Simulation summary

- Al2Ca (Fd-3m), 0.2 at.% excess Ca: r2SCAN + transition-state theory with r2SCAN vibrations (remark: this method missed its lab check on diffusion in compounds; a lower path may exist) diffusion activation energy Q of Al for net transport, not tracer diffusion, at 300 °C 1.54 eV, log10 D_Al (cm²/s) at 100 °C, net transport, not tracer -23.2, log10 D_Al (cm²/s) at 300 °C, net transport, not tracer -16.0, log10 D_Al (cm²/s) at 400 °C, net transport, not tracer -14.0, D0 of Al for net transport (not tracer diffusion) 0.004 cm²/s, activation volume for net-transport (non-tracer) diffusion of Al 0.80 atomic volumes
- gaseous VCl3(SH), name: trichloro(sulfanyl)vanadium: ωB97X-D3(BJ) ZPE 0.376 eV, lowest harmonic frequency 105 1/cm, highest harmonic vibrational frequency 2716 1/cm